Calculated properties

crystal & space group & system & method & remark & result \\
\hline
tetragonal MgCd$_2$Sn & P4/mmm & on the lattice of MgAg2Sn & BEEF-vdW & - & lowest optical phonon frequency at Γ (imaginary shown as negative) 73.67 cm⁻¹ \\
trigonal LiMn$_3$S$_4$F$_2$ & P$\bar{3}$m1 & +1% uniaxial strain along [11-20] & r2SCAN+rVV10 & - & lowest optical phonon frequency at Γ (imaginary shown as negative) 30.70 cm⁻¹ \\
monoclinic ordered Rb$_{0.25}$K$_{0.5}$Na$_{0.25}$Br & P2/m & +3% biaxial strain in the (001) plane & HSE06 & - & calculated VBM–CBM gap 5.17 eV \\
tetragonal InPO$_4$ & I4$_1$/amd & - & PBEsol & without LO-TO splitting & maximum zone-center phonon frequency (no LO-TO splitting) 1030 cm⁻¹ \\
LaPdHgGa2 & F222, no. 22 & - & PBEsol & - & calculated VBM–CBM gap 0.00 eV \\
hexagonal SrCaOTe & P6$_3$mc & - & r²SCAN & without LO-TO splitting & maximum zone-center phonon frequency (no LO-TO splitting) 556 cm⁻¹ \\
SrAg2Y & Fm-3m & on the lattice of SrMg2Y & r²SCAN & - & mean nearest-neighbour distance 3.456 Å; ⟨d⟩ from the Ag site to its 8 NNs 3.456 Å \\
tetragonal ordered Zr$_2$Sn$_{0.75}$Ge$_{0.25}$ & I4mm & - & HSE06 & - & atomic volume 22.1 Å³ per atom \\
CsMgAs & C2/m & - & r²SCAN & doubtful & ⟨ε$_∞$⟩ 5.988; n$_{avg}$ (long-wavelength limit, mean over directions) 2.447 \\
trigonal Ca$_2$In$_2$S$_5$ & P$\bar{3}$m1 & - & PET-MAD-S 1.6+D3(BJ) (machine-learned potential) & - & formation energy per atom -1.59 eV atom⁻¹ \\
cubic Nb$_2$VMo & Fm$\bar{3}$m & - & GW (G₀W₀@PBEsol) & - & mean density of states in a window of roughly ±0.2 eV centred on E$_F$ 1.263 states/eV per atom; mean carrier speed at the Fermi energy 4.957 10⁵ m/s \\
SnSi2P3 & P1 & - & HSE06 & doubtful: it includes the strain energy of another functional's geometry & formation energy per atom -0.07 eV atom⁻¹ \\
tetragonal Mg$_3$ZrIr$_4$ & P4/mmm & on the lattice of Mg3TaIr4 & PBEsol & - & mean density of states in a window of roughly ±0.2 eV centred on E$_F$ 0.346 states/eV per atom \\
tetragonal Nb$_7$Pt & P4/mmm & - & SG4 & - & bulk modulus K 204 GPa \\
Cu2ZnSiSSe3 & Cm & - & LDA & - & atomic volume 19.5 Å³ per atom \\
tetragonal CdIn$_2$SnN$_4$ & I$\bar{4}$2m & - & LDA & - & atomic volume 15.0 Å³ per atom \\